Computed values

crystal & system & theory & remark & activation barrier (from the adsorbed state) [eV] \\
\hline
bare Mo(110) & reaction [C6H5N]H* + InMe3 → [C6H5N]InMe2* + CH4 (InMe3 = trimethylindium) at a full inhibitor layer of aniline (bound by aniline → C6H6N* + ½ H2; 2.6 per nm²), 1.54 nm² cell & rev-vdW-DF2//r2SCAN+rVV10 & not checked against measurements; its electronic state is in doubt & 1.45 \\